DFT results

We ran HSE06 + spin-orbit coupling on the Al0.0625Ga0.9375As0.5P0.5/In0.625Ga0.375As0.1875P0.8125 interface on GaAs(001) and found that its electron barrier from the first layer into the second is -0.323 eV, its hole barrier from the first layer into the second is 0.078 eV, its calculated first layer's gap is 1.750 eV and its calculated second layer's gap is 1.505 eV.
When NbP (101) on top of Ta2GaC (0001) is calculated with r2SCAN+rVV10, the work of separation is 4.45 J/m², the shortest distance across is 2.38 Å and the contact potential is -0.54 eV.
We ran r2SCAN+rVV10 on Mo (110) bonded to TeO2 (101) (remark: the interface didn't stay intact) and found that its spacing is 1.10 Å.
We ran r2SCAN+rVV10 on ThIr5 (10-10) on top of AlAs (110) and found that its shortest distance across is 2.38 Å and its interface dipole is 1.04 eV.
When a-Nd2O3 deposited on Si is calculated with dielectric-dependent PBE0 (remark: a learned potential made the glass; this method failed its lab check; 4f levels left out), the calculated insulator gap is 4.952 eV.
When MoSi2(001)/Si(110) interface with interstitial Cl (1.59×10¹⁴ atoms/cm²) is calculated with HSE06 (remark: another sort of site lies lower; the contact is strongly strained; a lone dopant may differ; an idealized interface; the same calculation in r2SCAN failed its lab check), the energy relative to the main interface site (as an interstitial, in the interior of Si) is 2.19 eV, the energy relative to the main interface site (as an interstitial, in the interface) is 0.00 eV and the energy relative to the main interface site (as an interstitial, in the interior of MoSi2) is 6.98 eV.
When a-Nd0.9Si0.1O1.55 deposited on GaN is calculated with r2SCAN with hybrid band edges (remark: a learned potential made the glass; this method failed a lab check: barrier for electrons; 4f levels left out), the electron barrier is 1.884 eV.
When BeTe (100) on top of Ba2ZrS4 (001) is calculated with r2SCAN+rVV10, the work of separation is 0.82 J/m², the shortest distance across is 2.00 Å and the interface dipole is 2.72 eV.